First-principles data

In3P2As [P3m1], P3m1 site ordering, fraction of unlike pairs = 17% by MACE-MPA-0+D3(BJ) (machine-learned potential) → heat of formation -0.18 eV/atom